Simulation summary

## V<sub>6</sub>FeGa (#200)
DFT (r2SCAN) results
plasma energy: 3.10 eV
RMS Fermi velocity: 2.73 ×10⁵ m/s
ρ<sub>0λ</sub> product: 15.0 ×10⁻¹⁶ Ω m²
transport spin polarization: -28 %